Calculated properties

Formula & Symmetry & System & Theory & Remark & e²qQ/h of ⁴⁷Ti [MHz] \\
\hline
anatase TiO2 & I41/amd & Fe on Ti's site, charge -2, spin 2, about D2d symmetry, nucleus: Ti with 6 O at 1.83 to 2.00 Å, 3.75 Å from the atom with the most spin, mean of 4 alike & r²SCAN on HSE06 geometries & not checked against measurements & -23.6 \\